| Crystal | Symmetry | Theory | Remark | Mean electron effective mass [electron masses] |
|---|---|---|---|---|
| Pb6S2TeSe3 | Cm | vdW-DF-cx | doubtful | 0.11 |
| ScInSnF6 (scandium indium tin fluoride) | P3 | vdW-DF-C09 | - | 0.79 |
| ScIn2AlGaN5 | Cm | HSE06 | - | 0.25 |
| ordered AlP0.2Sb0.8 | R3m | LDA | doubtful: the gap is so narrow that the bands may be inverted | 0.13 |
| ordered Ba0.75Sr0.25Po | Pm-3m | PBEsol+D3 | - | 0.27 |
| ordered GaSe0.5S0.5 | P2/m | rVV10 | - | 0.11 |
| BaAl4O7 (barium aluminum oxide) | P63/m | HISS | - | 0.52 |
| CaAgAuSiS4 | C2 | mBJ | - | 0.40 |
| Cs2GeF2Br4 | I4/mmm | PBEsol | - | 0.61 |
| NaRaIrH6 (sodium radium iridium hydride) | F-43m | PBEsol | - | 0.68 |
| HfGeO4 | I41/amd | revTPSS | - | 0.43 |
| ZrTi3Ni4In2Sb2 | C2 | HSE06 | doubtful | 0.45 |